## gas-phase reaction Si(CH3)3(NHSi(CH3)3) + HOSiH2OSiH2OH → Si(CH3)3(OSiH2OSiH2OH) + Si(CH3)3(NH2), second reactant: a molecular model of a pair of neighbouring silanols; surface modeled: silica
ωB97X-D3(BJ) results
H-O Mayer bond order (longer reacting bond in the second reactant): 0.93

## freestanding (100)-oriented monoclinic ZrO2 (P21/c) thin film with a thickness of 6 cation layers, HCl uptake: 1 per 28 Å² per face
r²SCAN+rVV10 results
remark: not checked against measurements
spacing between cation layers 1 and 2 (counted from the surface, mean of both faces): 2.267 Å
spacing between cation layers 2 and 3 (counted from the surface, mean of both faces): 2.806 Å
spacing between cation layers 3 and 4 (counted from the surface, mean of both faces): 2.262 Å

## Pt(111) with 3.7 Cl per nm² on its terrace, etch step *PtCl3 + *Cl → PtCl4(g) (the Pt is an adatom, and takes Cl from the terrace), 1.07 nm² cell
rev-vdW-DF2//r²SCAN+rVV10 results
remark: not checked against measurements; its electronic state is in doubt
reaction energy (to the adsorbed products, before desorption): 0.06 eV
reaction energy (to the adsorbed product in its lowest form found): -0.12 eV

## reaction TiCpCl2* → TiCl2* + (Cp)* on Al-terminated γ-TiAl(110)
RPBE//rev-vdW-DF2 results
remark: this method puts whole depositions too far uphill; may include the slab's own magnetism
reaction energy (each species adsorbed separately): 0.69 eV

## exchange reaction Ti(CH3)Cl3(g) + Si2H6(g) → TiH(CH3)Cl2(g) + SiH3SiH2Cl(g)
PW6B95-D3(BJ)//ωB97X-D3(BJ) results
remark: not checked against measurements
reaction enthalpy at 298 K: 107.3 kJ/mol

## amorphous InGaZnO_x (In/Ga/Zn molar ratio 2/1/1), Ga atom (bonded to 4 O at 1.83 to 1.92 Å), undefected host, quenched structure no. 7
DFT-r2SCAN results
remark: such values missed their lab check; a learned potential made the glass
quadrupole coupling C_Q of ⁷¹Ga: 23.9 MHz
field-gradient asymmetry η: 0.60

## a proton bound to O at the 180° domain wall on (010) in polar orthorhombic (Pca21) HfO2, with the tetragonal pattern reversed and the polar layers in register, which is locally Pbca, charge +1, defect at (0.25, 0.75, 0.25) of the non-polar parent's cell, 3-fold O site, one defect per 53 Å² of wall, wall moving with oxygen crossing the cation plane
PBEsol on r²SCAN+rVV10 geometries results
remark: not checked against measurements; uncorrected for its images' field, which can attract the wall
barrier for the wall to step through the defect (easier direction): 0.773 eV
barrier for the wall to step through the defect (harder direction): 0.813 eV
highest overall climb for the wall to pass the defect (easier direction): 0.907 eV
highest overall climb for the wall to pass the defect (harder direction): 0.922 eV

## diamond cubic Si, pair made of B on a lattice site and an O interstitial, charge -1, atom: Si with 1 O at 1.62 Å, 1 B at 2.03 Å and 2 Si at 2.38 Å, 1.6 Å from the defect
PBEsol ΔSCF on r²SCAN geometries results
remark: such values missed their lab check; one k-point can split like atoms by about 0.3 eV; the frozen core may make Si's shifts 10 to 20% too large
core-level Si 2p binding-energy shift (relative to the perfect crystal): 0.18 eV

## reduced-density amorphous InGaZnO4 (ρ = 4.75 g cm⁻³), O atom (bonded to 2 In and 2 Zn; 3.27 Å from the defect) at interstitial H (charge -1; as H on metal; nearest metals In at 1.9 Å, In at 1.9 Å, Ga at 3.2 Å, Ga at 3.2 Å and Zn at 3.3 Å)
LAK on r²SCAN geometries results
remark: such values missed their lab check; a learned potential made the glass; usually not the lowest form at this charge; includes a lasting rearrangement of the glass
quadrupole coupling C_Q of ¹⁷O: 3.67 MHz

## gaseous SiH2(OSiH3), name: dihydrido(siloxo)silicon
ωB97X-D3(BJ) results
zero-point energy: 1.240 eV
lowest harmonic wavenumber: 42 cm-1
highest harmonic wavenumber: 2273 cm-1

## wurtzite GaN, pair made of a vacancy on the Ga sublattice and a vacancy on the N sublattice, charge -1, spin 1/2, about C1 symmetry, nucleus: Ga with 4 N at 1.85 to 1.98 Å, 3.87 Å from the atom with the most spin
r²SCAN on HSE06 geometries results
quadrupole coupling eQVzz/h of ⁶⁹Ga: -26.9 MHz
net spin on the atom (in its Voronoi cell): -0.001 electrons

## freestanding 1T-PtSe2 monolayer with one Al adatom
DFT-HSE06 results
remark: the same atoms are lower as another defect; such sites, shapes and spins missed their lab check
height of the Al atom above the sheet's outer atomic plane (charge +1): 1.82 Å
Bader charge of the Al atom (charge +1): 0.88 e
net spin moment (charge 0): 1 μB
distance from the Al atom to its nearest neighbour, Se (charge 0): 2.31 Å
height of the Al atom above the sheet's outer atomic plane (charge 0): 0.19 Å
Bader charge of the Al atom (charge 0): 2.17 e

## amorphous InGaZnO_x (In/Ga/Zn molar ratio 10/1/1), 105 O atoms, undefected host, quenched structure no. 3
LAK on r²SCAN geometries results
remark: such values missed their lab check; a learned potential made the glass
mean size of the quadrupole coupling C_Q of ¹⁷O (over all): 2.76 MHz
mean size of the quadrupole coupling C_Q of ¹⁷O (over the 29 bonded to 3 metals): 4.10 MHz
mean size of the quadrupole coupling C_Q of ¹⁷O (over the 76 bonded to 4 metals): 2.25 MHz

## the aqueous cleavage of the B-O bond of B(OH)2-OSi(OH)3 (a cluster model of borosilicate glass) by acid hydrolysis with H3O⁺, 1 further explicit water, etchant at 1 mol/L, associative path
ωB97M-V/SMD//B3LYP-D4 results
remark: this method missed its lab check; with so few waters the separated reactants lie too high, so the etchant seems too reactive
electronic energy of the product complex relative to the separated reactants: -27.0 kJ/mol

## a-Si3N4 slab terminated by NH2 (4.3 nm⁻²) and NH (4.3 nm⁻²), reaction [C2H3O2]* + HfCp(OMe)3 → OMe* + [C2H3O2]Hf(C5H5)(OMe)2 (HfCp(OMe)3 = (cyclopentadienyl)trimethoxohafnium) at a full inhibitor layer of acetic acid (bound by AcOH + NH2* → C2H3O2* + NH3; 4.3 per nm²), A = 1.16 nm² per cell
optB88-vdW//r²SCAN+rVV10 results
remark: not checked against measurements; its edge-sharing tetrahedra may be unusually reactive; one patch of a glass that a learned potential made; the slab has a lower form
reaction energy (from the separated reactants to the separated products): -0.30 eV

## first intermediate in HF-induced Si–Ge bond rupture in water for a SiH(GeH3)(SiH3)–GeH3 cluster representing SiGe, 3 further explicit waters, etchant at 1 mol/L, associative path; at this point: adduct
ωB97M-V/SMD//B3LYP-D4 results
Si-Ge Wiberg bond order (bond to the leaving group): 0.96
intrinsic atomic orbital charge on the central Si: 0.45 e
intrinsic atomic orbital charge on the leaving Ge: 0.19 e
Si-F Wiberg bond order (new bond): 0.29

## amorphous SiO2 surface at a coverage of 4.1 Si-CH3 groups per nm², C atom (in a molecule with no bond to the surface; bonded to 2 H, C and Si) of intact adsorbed Si(nPr)(OMe)3, 0.69 nm⁻² coverage
r²SCAN ΔSCF on r²SCAN+rVV10 geometries results
remark: its lab check passed, but had no case like this; one small patch, and a learned potential made the glass
core-level C 1s binding energy (from the vacuum level of the adsorbate-free surface, calibrated to one measured line): 289.04 eV

## amorphous InGaZnO_x (In/Ga/Zn molar ratio 5/1/3), O atom (bonded to 1 In, 1 Ga and 2 Zn; 3.57 Å from the defect) at an O vacancy (charge 0; the missing O was bonded to 2 In and 2 Zn; nearest metals In at 1.4 Å, Zn at 1.8 Å, Zn at 2.6 Å, In at 2.6 Å and Zn at 3.1 Å)
DFT-r2SCAN results
remark: not checked against measurements; a learned potential made the glass; with the core hole its sign may differ
initial-state O 1s binding-energy shift (relative to its element's mean in the defect-free film): 0.39 eV
initial-state O 1s binding-energy shift (relative to the same atom without the defect): -0.11 eV

## Mo(110), with half a layer of O in threefold hollows (2×1), Si atom (bonded to 2 C and 2 N, and to O of the surface) of intact adsorbed SiMe2(NMe2)2, coverage 0.89 per nm²
PBEsol ΔSCF on r²SCAN+rVV10 geometries results
remark: its lab check passed, but had no case like this
core-level Si 2p3/2 binding energy (from the Fermi level, calibrated to one measured line): 101.22 eV

## elementary reaction chain-C6* → CCCC* + C2* on CoAl(110) (Al/Co termination), chain-C6: a chain of bare carbon atoms
rev-vdW-DF2 results
remark: not checked against measurements; the program warned about an electronic state
reaction energy (each species adsorbed separately): 0.03 eV

## Re2Al (space group I4/mmm), off-center C on Al's site
r²SCAN + defect scattering theory results
remark: not checked against measurements; spin-orbit coupling would change it
residual resistivity in the dilute limit (averaged over directions): 16.8 μΩ cm per at.%
residual resistivity in the dilute limit (along a): 10.0 μΩ cm per at.%
residual resistivity in the dilute limit (along c): 30.4 μΩ cm per at.%

## SiO2 on Si(111) (model 2), Si atom (bonded to 4 O at 1.61 to 1.64 Å; 5.5 Å into the amorphous SiO2 from the interface) in a stack
PBEsol ΔSCF on HSE06 geometries results
remark: atoms' shifts narrowly missed their lab check; one small model of the interface; the frozen core made Si's shifts 12% too large in test molecules; includes this model's interface dipole
core-level Si 2p binding-energy shift (relative to the mean line inside the Si): 3.90 eV
initial-state part of the Si 2p shift (relative to the mean line inside the Si): 1.55 eV
final-state (screening) part of the Si 2p shift (relative to the mean line inside the Si): 2.35 eV

## Nb2N (space group P-31m), Al_i diffusion
DFT-r2SCAN results
remark: not checked against measurements
migration barrier (within the (001) plane): 1.86 eV
migration barrier (in all three dimensions): 2.37 eV
solution energy at the highest saddle (against bulk Al): 6.83 eV
energy of the true interstitial above the lowest form, where it takes a host atom's site: 0.41 eV
migration barrier as a true interstitial, never resting on a host atom's site: 1.45 eV

## a 4-atom Cu cluster on bare bixbyite In2O3(111), lowest form found, unreacted with the surface
HSE06+D3(BJ)//r²SCAN+rVV10 results
remark: the same calculation in r2SCAN+rVV10 missed its lab check; rests on an intact structure that is metastable against reacting with the surface
energy to split into adsorbed clusters of 2 and 2 atoms: 0.94 eV

## the gas-phase ion-pair formation e⁻ + GaCpMe → GaMe⁺ + Cp⁻ + e⁻
ωB97M-V//ωB97X-D3(BJ) results
remark: not checked against measurements
thermochemical threshold energy at 0 K: 7.20 eV

## β-Ga2O3 (C2/m) with Sn on 1.67% of the Ga sites (6.3×10²⁰ cm⁻³), periodic array of neutral dopants, site beside 6 O, at the undoped r2SCAN lattice, site symmetry m, no spin-orbit coupling
LAK on r²SCAN geometries results
remark: the same calculation in HSE06 missed its lab check
Fermi level above the valence band edge: 4.020 eV
rise of the absorption edge: 0.783 eV
optical effective mass of the electrons: 0.394 m_e
unscreened plasma energy: 1.49 eV

## gaseous Ta(O)H2, name: dihydridooxotantalum
r²SCAN-D4//ωB97X-D3(BJ) results
remark: not checked against measurements; a ground state's spin is unsure
adiabatic electron affinity: 1.30 eV
anion vertical detachment energy: 1.57 eV

## clean W(110) surface, reaction Hf(MeCp)2Me(OMe) → C14H19HfO* + H* (by C-H scission; Hf(MeCp)2Me(OMe) = methoxo(methyl)bis(methylcyclopentadienyl)hafnium) at a full inhibitor layer of acetylacetone (enol) (bound by Hacac → C5H7O2* + ½ H2; 2.7 per nm²), lateral cell area 1.48 nm², under 10 Pa of gas
transition-state theory on rev-vdW-DF2//r²SCAN+rVV10 results
remark: not checked against measurements; an unconfirmed saddle; with estimated vibrations
Arrhenius activation energy of the reaction from the adsorbed state (250 °C): 1.58 eV
log10 of the rate constant of the reaction from the adsorbed state in s⁻¹ (250 °C): -4.6
log10 of the reverse rate constant in s⁻¹ (250 °C): 5.4
log10 of the reaction probability per collision (250 °C): -17.8

## P42/nmc Hf0.5Zr0.5O2 containing 6.25 cation% Al, 3.12 cation% Ge and compensating vacancies on 1.56% of O sites, fully relaxed, single Zr15Hf14Al2GeO63 SQS
DFT-PBEsol results
remark: not checked against measurements; the tetragonal cell is distorted, and is tetragonal only on average
shortest edge of the pseudocubic cell: 5.042 Å
middle edge of the pseudocubic cell: 5.055 Å
longest edge of the pseudocubic cell: 5.179 Å

## Ge-substituted ZrO2 with the tetragonal P42/nmc structure and an Ge cation fraction of 9.38%, fully relaxed, single Zr29Ge3O64 SQS
DFT-HSE06 results
remark: not checked against measurements
shortest edge of the pseudocubic cell: 5.052 Å
middle edge of the pseudocubic cell: 5.058 Å
longest edge of the pseudocubic cell: 5.230 Å

## otherwise clean (2×4)-reconstructed (001) surface of GaP with mixed dimers, reaction H2(g) + CH3* → H* + CH4(g) (exchange with a surface group; the molecule's H atom bonds to the surface group's C atom, and the rest of the molecule stays on the surface) at a surface Ga atom, H adsorbed on a neighbouring P atom, 2.36 nm² slab cell
HSE06-D3(BJ)//r²SCAN+rVV10 results
remark: not checked against measurements
activation barrier (from the adsorbed state): 1.77 eV
transition-state energy (relative to the separated reactants): 1.69 eV
reverse barrier (from the adsorbed products): 2.25 eV
overall barrier (largest rise from any state to a later one, desorption included): 1.77 eV

## SiHF⁻ formation by electron attachment to gas-phase SiHF2 with loss of a neutral fluorine atom
CCSD(T)//ωB97X-D3(BJ) results
remark: not checked against measurements
thermochemical threshold energy at 0 K: 4.51 eV